Compound  Symmetry  System  Method  Remark  Result
orthorhombic O9 Te1 W2  Cmmm, #65  -2.4% strain applied along the [001] axis  PBEsol  -  distance from oxygen to the furthest atom in its first coordination sphere 1.914 Å; mean ε<sub>trans</sub> 0.134 %
monoclinic O4 Si1 Ti1  P2, #3  -1.6% strain applied along the [010] axis  PBEsol  -  distance from oxygen to the furthest atom in its first coordination sphere 1.812 Å; mean ε<sub>trans</sub> 0.055 %
Mn5O8  C2/m  -1.2% uniaxial strain along [010]  PBEsol  doubtful: this method may have relaxed the cell to another structure than the given one  distance from oxygen to the furthest atom in its first coordination sphere 2.075 Å; mean ε<sub>trans</sub> 0.306 %
BaPbO3  Imma  -1.5% uniaxial strain along [100]  r²SCAN  -  distance from oxygen to the furthest atom in its first coordination sphere 2.183 Å; mean ε<sub>trans</sub> 0.382 %
monoclinic ordered Sn<sub>0.75</sub>Ge<sub>0.25</sub>O  Cm, #8  +2% strain applied along the [001] axis  rev-vdW-DF2  -  distance from oxygen to the furthest atom in its first coordination sphere 2.237 Å; mean ε<sub>trans</sub> -0.415 %
Sr2PtO2S2  Imm2  -  PBE  -  distance from oxygen to the furthest atom in its first coordination sphere 2.104 Å
alpha-CdSO4  Pmn21  -  PBE  -  distance from oxygen to the furthest atom in its first coordination sphere 1.512 Å
Mg3Zn2O5  C2/m  +3% uniaxial strain along [001]  PBEsol  -  distance from oxygen to the furthest atom in its first coordination sphere 2.153 Å; mean ε<sub>trans</sub> -0.609 %